crystal; space group; system; method; remark; result
2H-WSe2; P63/mmc; Sr on W's site; r2SCAN+rVV10 with HSE06 band edges; "not converged with the cell's size; such peaks were too low in GaN"; photoluminescence peak energy for radiative recombination of a valence-band hole with the defect in charge state -2 1.02 eV
AlN(10-10) surface with each top-layer Al capped by one NH2 and each top-layer N by one H; -; "band of the rock of CH3 bonded to Si (mixed with the rock of NH2 bonded to Al; the 2nd highest in wavenumber of 3 such; 2 modes per cell) at the reacting site after the step N-H* + SiMe3(NMe2) → N-SiMe3* + HNMe2, 0.9 nm² surface cell"; r2SCAN+rVV10; the product may have lower forms; mean harmonic wavenumber weighted by IR intensity 753 1/cm
hydroxylated α-cristobalite SiO2(101) (single silanols, 4.9 OH/nm²); -; "Al atom (in CH5AlN; bonded to N and C, and to 2 O of the surface) of the adsorbed product of the step O-AlMe2* + NH3 → O-AlMe(NH2)* + CH4 (earlier: AlMe3 monomer binds at O-H and loses Me as CH4), surface concentration Γ = 0.61 nm⁻²"; HSE06 ΔSCF on r2SCAN+rVV10 geometries; "its lab check passed, but had no case like this; its calibration, in a metal, may not carry over; the product may have lower forms"; E_B(Al 2p3/2) (adsorbate-free surface E_vac = 0, calibrated to one experimental line) 79.46 eV
tetragonal pentatungsten trisilicide; I4/mcm; r2SCAN lattice parameters and atomic positions; DFT-PBEsol; -; "resistivity–mean free path product for transport along a, constant-λ approximation 14.6 ×10⁻¹⁶ Ω m²; resistivity–mean free path product for transport along c, constant-λ approximation 17.0 ×10⁻¹⁶ Ω m²; resistivity-mean free path product ρλ in the constant-λ approximation (from the orientationally averaged conductivity) 15.3 ×10⁻¹⁶ Ω m²"
amorphous InGaZnO4; -; "O atom (bonded to 3 In; to 2 In and 1 Zn without the defect; 2.03 Å from the defect) at an O vacancy (charge +2; the missing O was bonded to 3 In; nearest metals In at 2.1 Å, In at 2.2 Å, In at 2.2 Å, Zn at 3.0 Å and In at 3.2 Å)"; HSE06 on r2SCAN geometries; "such values missed their lab check; a learned potential made the glass"; C_Q (e²qQ/h) of ¹⁷O 6.19 MHz
intermediate of the gas-phase ligand exchange Pt(MeCp)(CH3)3 + AlCl3 → Pt(CH3)3Cl + Al(MeCp)Cl2; -; singlet, both breaking and forming bonds present; PW6B95-D3(BJ)//ωB97X-D3(BJ); not checked against measurements; relative enthalpy at 298 K (vs. separated reactants) -94.6 kJ/mol
clean Ge(001) 2×1; -; "reaction Si2H6(g) → SiH3* + SiH3* (dissociative adsorption; the two halves go to the two atoms of one dimer) at whichever two nearby dimer atoms give the lowest path (bare Ge and bare Ge), 2.56 nm² supercell"; transition-state theory on rev-vdW-DF2//r2SCAN+rVV10; "r2SCAN+rVV10 missed its lab check on barriers; a lower path may exist"; "lg(r/s⁻¹) per free surface site, gas → TS, 1 Torr, 300 °C -2.8; lg(r/s⁻¹) per free surface site, gas → TS, 1 Torr, 400 °C -2.1; lg(r/s⁻¹) per free surface site, gas → TS, 1 Torr, 500 °C -1.5; log₁₀ of the first-order rate constant for reaction from the adsorbed state, in s⁻¹, at 300 °C 4.6; log₁₀ of the first-order rate constant for reaction from the adsorbed state, in s⁻¹, at 400 °C 5.8; log₁₀ of the first-order rate constant for reaction from the adsorbed state, in s⁻¹, at 500 °C 6.7"
Heusler LuNi2Sn; -; r2SCAN lattice parameters and atomic positions; r2SCAN + Boltzmann transport with a constant mean free path; this method missed its lab check; "effective carrier density derived from the magnitude of the averaged Hall coefficient at 295 K 3.80 ×10²² cm⁻³; ratio of Hall mobility to mean free path (in nm) at 295 K 1.27 cm²/Vs"